Simulation summary

At the r²SCAN level, vanadium cobalt silicide (VCoSi) [R-3m, No. 166] (remark: doubtful: the gap is so narrow that the bands may be inverted) shows an electron effective mass m* of 4.36 m0.